formula	symmetry	system	functional	electron affinity χ [eV]
CdZnCl₂Br₂	Cm, no. 8	two-dimensional crystal, 1 layer	PBE+rVV10L	3.67
MgO₂ (112̄0)	R3̄m, no. 166	4.8 Å film	DFT-r2SCAN	1.92
Hf₃ZrSe₈	C2/m, no. 12	two-dimensional crystal, 2 layers	r2SCAN+D3(BJ)	5.06
K₂Pb₂PSb (112̄0)	P3m1, no. 156	8.9 Å film	DFT (LDA)	3.45
KI	-	(001) film, about 11 Å thick, with Rb for the outermost K	DFT-PBEsol	1.65
TiSiO₄ (010)	Cmmm, no. 65	12.7 Å film	PBEsol+U	6.06
YScInN3	Imm2	(010) surface, 7.0 Å film	DFT-PBEsol	2.77
orthorhombic perovskite SrZrO₃ (100)	Pnma, no. 62	5.8 Å film	DFT-r2SCAN	1.41
Ga2AlP2As	P3m1	(11-20) surface, 3.9 Å film	HSE06@PBE	3.40
SnSiO4	P-421m	(100) surface, 4.5 Å film	DFT (LDA)	5.75
reidite (ZrSiO₄)	-	(001) slab, 8.0 Å film	DFT (LDA)	3.79
Ga₂AlAs₂Sb (112̄0)	P3m1, no. 156	8.4 Å film	DFT-PBEsol	4.05